At the r2SCAN level, a Si dangling bond with three C neighbors and an added H atom near the 4H-SiC(1-100)/SiO2 interface (0.4 Å on the 4H-SiC side of interface 2) (remark: one site in one model; shallow levels aren't counted; a lower structure may be missing) shows a q (stable for all E_F in the 4H-SiC gap) of 0.00 e.